Computed values

PBE0-D3(BJ)/SMD//B3LYP-D4 run on aqueous oxidation of the Si-Sb bond of SiH2(OH)-SbH2 (a cluster model of antimony-doped silicon) by peracetic acid, 3 more waters included explicitly, 1 mol dm⁻³ etchant, oxidation proceeds stepwise (remark: this method missed its lab check; B3LYP-D4 and ωB97M-V disagree, so the saddle may be misplaced) finished: maximum Gibbs energy rise from the reactants or any minimum to a later transition state at 25 °C = 81.2 kJ mol⁻¹, per-bond log10 TST rate (rate in s⁻¹) for 1 M etchant at T = 25 °C = -1.4
PBE0-D3(BJ)/SMD//B3LYP-D4 run on the aqueous cleavage of the Ge-H bond of GeH(GeH3)2-H (a cluster model of germanium) by OH⁻, 4 further explicit waters, etchant at 1 mol/L, an alternative to the lowest path found, direct path with no adduct (remark: this method missed its lab check; ωB97M-V's barriers for Ge and SiGe are far above those from measured etch rates) finished: maximum Gibbs energy rise from the reactants or any minimum to a later transition state at 25 °C = 127.1 kJ mol⁻¹
vdW-DF2 run on BF3 on the unpassivated, Ti-terminated (111) surface of TiN, coverage 1.08 × 10¹⁴ cm⁻², molecular state finished: shortest bond from adsorbate B to surface Ti = 2.49 angstrom
r2SCAN on HSE06 geometries run on α-quartz SiO2 (P3221), Cu_Si defect, charge -2, spin 1/2, about C2 symmetry, nucleus: O with 2 Si at 1.59 to 1.64 Å, 4.37 Å from the atom with the most spin, mean of 2 alike finished: oxygen-17 quadrupole coupling constant (QCC) = -5.06 MHz, net spin within the atom's Voronoi cell = 0.002 electrons
harmonic transition-state theory on RPBE//rev-vdW-DF2 run on dissociation of adsorbed CH3NC(CH3)O into adsorbed CH3C(O)NCH2 and H on Ir(111) finished: log10(k_f/s⁻¹) at 200 °C = 2.8, log10(k_f/s⁻¹) at 300 °C = 4.4, log10(k_f/s⁻¹) at 400 °C = 5.6, 300 °C reverse rate constant per site at unit coverages, log10(k/s⁻¹) = 5.7
HSE06 run on CuAu-I ordered In0.5Ga0.5As (P-4m2), Ir_Ga defect, spin magnetic moments of 0 and 1 μB in charge states +2 and +1, respectively (remark: from an extrapolated curve; such barriers missed their lab check, and real ones can be far lower) finished: classical electron capture barrier at charge +2 from the configuration coordinate diagram = 0.29 eV
HSE06 run on zircon-type HfSiO4, V_O defect, spin magnetic moments of 0 and 1 μB in charge states 0 and -1, respectively (remark: one charge is never the lowest (negative U); such energies were too low in their lab check) finished: Franck-Condon photoionization energy for electron release from charge -1 = 2.47 eV, E_em^vert (h⁺ capture, initial q = -1) = 4.77 eV
ωB97M-V//ωB97X-D3(BJ) run on gas-phase dissociation HNEt2⁺ → CH3CH2NHCH2CH2⁺ (rearranged) + H, parent molecule: diethylamine (remark: not checked against measurements) finished: reaction energy for dissociation at 0 K = 1.07 eV